Task: estimate the RPBE result for a single Co adatom at a close-packed step of fcc Co(100) (remark: the same calculation in r2SCAN+rVV10 missed its lab check on metal adatoms).
Answer: adatom adsorption energy at the lower step edge, referenced to the isolated atom (negative if bound) -4.015 eV